{"compound": "chalcopyrite ZnGeP2", "space_group": "I-42d", "system": "+1% biaxial strain in the (110) plane, other dimensions held", "experiment": "unstrained ZnGeP2 (I-42d): band gap = 2.2 eV", "method": "HSE", "computed band gap Eg [eV]": 1.97}
{"compound": "orthorhombic Ba2ZnP2", "space_group": "Ibam", "method": "HSE", "computed band gap Eg [eV]": 1.26}
{"compound": "monoclinic Cs2Cd2SnTe4", "space_group": "C2/m", "method": "HSE", "computed band gap Eg [eV]": 1.49}
{"compound": "orthorhombic MgMnPt2", "space_group": "Pmmm", "system": "uniaxial strain ∥ [110]: +0.75%", "method": "GGA-PBEsol", "computed band gap Eg [eV]": 0.00}